First-principles data

* freestanding anatase-phase (I41/amd) TiO2 nanosheet with (112) faces and 6 cation layers, 29 Å² surface cell, 1 × (one O swapped for 2 F) on each of the top and bottom faces: r2SCAN+rVV10 (remark: not checked against measurements) surface stress σ_s parallel to the 5.34 Å side of the cell (+ tensile, − compressive) -0.59 N/m, surface stress σ_s perpendicular to the 5.34 Å cell vector (negative if compressive) 0.01 N/m, absolute shear surface stress along the 5.34 Å lattice vector 0.49 N/m